CaTlSbBr2F4 [C2] / PBEsol (remark: doubtful) / directional harmonic mean hole mass ⟨1/mh*⟩⁻¹ 0.992 m0
YCuSnS3 [Ama2] / r²SCAN / directional harmonic mean hole mass ⟨1/mh*⟩⁻¹ 0.651 m0